RPBE ΔSCF on r2SCAN+rVV10 geometries gives a C atom (in C6H16N, which has no bond to the surface; bonded to 3 H and C; one of 3 alike) of reacted NEt3 (turned into C6H16N (with H from the slab, with no bond to the surface)) on TiN(111) slab capped by a complete O plane in place of the next N plane, with one O–H bond per three capping O atoms (adsorbed at a surface density of 1.08 × 10¹⁴ per cm²) (remark: its lab check passed, but had no case like this; an idealized termination; other products may be lower; the hole is probably overscreened in this small cell; a charge-transfer final state, so the main line may lie higher) a C 1s binding energy (referenced to the Fermi level, calibrated to one measured line) of 286.34 eV.

r2SCAN ΔSCF on r2SCAN+rVV10 geometries gives a C atom (bonded to 2 H, C and Al; one of 3 alike) of intact adsorbed AlEt3 on β-Si3N4(0001) with 6.0 NH2 and 6.0 NH per nm² (coverage 0.67 per nm²) (remark: its lab check passed, but had no case like this) a BE(C 1s) relative to E_vac of the surface prior to adsorption (single-line experimental calibration) of 286.98 eV.

r2SCAN ΔSCF on r2SCAN+rVV10 geometries gives a C atom (bonded to 3 H and C; 3.7 Å above the adsorbate-free surface's top heavy atom) of intact adsorbed Ru(EtCp)2 on Ir(111) with a quarter monolayer of O adsorbed at fcc hollows in a (2×2) pattern (adsorbed at a surface density of 0.98 × 10¹⁴ per cm²) (remark: its lab check passed, but had no case like this; partly dissociated, with a bond stretched by over 18%; the hole is probably overscreened in this small cell) a C 1s binding energy (referenced to the Fermi level, calibrated to one measured line) of 285.34 eV.

r2SCAN ΔSCF on r2SCAN+rVV10 geometries gives a C atom (in CO; bonded to O, and to 3 Ru of the surface) of reacted tricarbonyl(1,3-cyclohexadiene)ruthenium (split into C8H8O2Ru (on Ru) and CO (on Ru)) on bare Ru(0001) slab (adsorbed at a surface density of 0.99 × 10¹⁴ per cm²) (remark: its lab check passed, but had no case like this; other products may be lower) a C 1s binding energy (referenced to the Fermi level, calibrated to one measured line) of 285.03 eV.

r2SCAN ΔSCF on r2SCAN+rVV10 geometries predicts that a C atom (in C6H6N; bonded to H and 2 C; one of 5 alike) of the adsorbed product of the step OH* + aniline → NHPh* + H2O on α-cristobalite SiO₂(101) surface with 4.9 single silanol groups per nm² (adsorbed at a surface density of 0.61 × 10¹⁴ per cm²) (remark: its lab check passed, but had no case like this; the product may have lower forms) has a BE(C 1s) relative to E_vac of the surface prior to adsorption (single-line experimental calibration) of 289.90 eV.

PBEsol ΔSCF on r2SCAN+rVV10 geometries gives a C atom (bonded to 3 F and C; C-F 1.33 to 1.38 Å, C-C 1.50 Å) of intact adsorbed hexafluoroacetylacetone (enol) on bare Mo(110) slab (adsorbed at a surface density of 0.89 × 10¹⁴ per cm²) (remark: its lab check passed, but had no case like this) a C 1s binding energy (referenced to the Fermi level, calibrated to one measured line) of 291.66 eV.

PBEsol ΔSCF on r2SCAN+rVV10 geometries predicts that a C atom (in C4H10AlO; bonded to H, O and 2 C) of reacted AlMe2(OiPr) (split into C4H10AlClO (with Cl from the slab, with no bond to the surface) and CH3 (on Si)) on chlorine-passivated Si(100)-2×1 surface with a single Cl on every dimer atom (adsorbed at a surface density of 0.85 × 10¹⁴ per cm²) (remark: its lab check passed, but had no case like this; other products may be lower) has a BE(C 1s) relative to E_vac of the surface prior to adsorption (single-line experimental calibration) of 291.16 eV.

r2SCAN ΔSCF on r2SCAN+rVV10 geometries predicts that a C atom (in C3H9Si; bonded to 3 H and Si, and to Ti of the surface) of reacted SiHMe3 (split into C3H9Si (on Si and Ti) and H (on Si and Ti)) on bare (001) surface of C54-TiSi₂ (adsorbed at a surface density of 0.64 × 10¹⁴ per cm²) (remark: its lab check passed, but had no case like this; the thin slab distorts; the surface is metastable, as it has a lower form; other products may be lower) has a C 1s binding energy (referenced to the Fermi level, calibrated to one measured line) of 284.62 eV.

PBEsol ΔSCF on r2SCAN+rVV10 geometries gives a C atom (bonded to 3 H and C) of intact adsorbed EtSH on aminated monoclinic HfO2(001), with 3.8 bridging NH2 and 3.8 bridging OH per nm² (coverage 0.95 per nm²) (remark: its lab check passed, but had no case like this; the surface is metastable, as it has a lower form) a BE(C 1s) relative to E_vac of the surface prior to adsorption (single-line experimental calibration) of 290.15 eV.

HSE06 ΔSCF on r2SCAN+rVV10 geometries predicts that a C atom (bonded to 2 H, C and Al; C-C 1.54 Å, C-Al 1.95 Å) of intact adsorbed AlEt3 on bare amorphous InGaZnO₄ substrate (adsorbed at a surface density of 0.86 × 10¹⁴ per cm²) (remark: its lab check passed, but had no case like this; one small patch, and a learned potential made the glass; at best metastable, as a reacted form is lower) has a BE(C 1s) relative to E_vac of the surface prior to adsorption (single-line experimental calibration) of 288.94 eV.

r2SCAN ΔSCF on r2SCAN+rVV10 geometries gives a C atom (bonded to 3 H and C) of intact adsorbed EtSH on bare Rh(111) slab (adsorbed at a surface density of 1.01 × 10¹⁴ per cm²) (remark: its lab check passed, but had no case like this; at best metastable, as a reacted form is lower; the hole is probably overscreened in this small cell) a C 1s binding energy (referenced to the Fermi level, calibrated to one measured line) of 285.12 eV.

r2SCAN ΔSCF on r2SCAN+rVV10 geometries gives a C atom (bonded to 3 H and O; one of 4 alike) of intact adsorbed Hf(OMe)4 on bare Cu(111) (coverage 1.14 per nm²) (remark: its lab check passed, but had no case like this) a C 1s binding energy (referenced to the Fermi level, calibrated to one measured line) of 286.28 eV.

r2SCAN ΔSCF on r2SCAN+rVV10 geometries predicts that a C atom (in C2H6N; bonded to 3 H and N; one of 2 alike) of the adsorbed product of the step SiMe3* → SiMe2* + Me* (earlier: SiMe3(NMe2) dissociates at its bond to NMe2) on bare W(110) (coverage 0.88 per nm²) (remark: its lab check passed, but had no case like this; the product may have lower forms) has a C 1s binding energy (referenced to the Fermi level, calibrated to one measured line) of 285.35 eV.

HSE06 ΔSCF on r2SCAN+rVV10 geometries gives a C atom (in C4H12NSi; bonded to 3 H and N; one of 2 alike) of the adsorbed product of the step O-H* + SiMe2(NMe2)2 → O-SiMe2(NMe2)* + HNMe2 on hydroxyl-terminated α-Al₂O₃(0001) at a bridging OH coverage of 15.3 nm⁻² (adsorbed at a surface density of 0.73 × 10¹⁴ per cm²) (remark: its lab check passed, but had no case like this; the product may have lower forms) a BE(C 1s) relative to E_vac of the surface prior to adsorption (single-line experimental calibration) of 290.17 eV.

RPBE ΔSCF on r2SCAN+rVV10 geometries gives a C atom (in CO; bonded to O, and to Ni of the surface) of reacted CO2 (split into O (on Al and Ni) and CO (on Ni)) on pristine NiAl (110) facet (adsorbed at a surface density of 1.08 × 10¹⁴ per cm²) (remark: its lab check passed, but had no case like this; other products may be lower) a C 1s binding energy (referenced to the Fermi level, calibrated to one measured line) of 286.00 eV.

HSE06 ΔSCF on r2SCAN+rVV10 geometries predicts that a C atom (bonded to 3 H and C) of intact adsorbed EtSH on pristine InP (110) facet (adsorbed at a surface density of 0.68 × 10¹⁴ per cm²) (remark: its lab check passed, but had no case like this) has a BE(C 1s) relative to E_vac of the surface prior to adsorption (single-line experimental calibration) of 290.26 eV.